Cs2Cu2TiS4 (P42/mcm) | r2SCAN+rVV10 | NN Ti–S separation 2.27 angstrom | NN Cu–S separation 2.35 angstrom | NN Cs–S separation 3.56 angstrom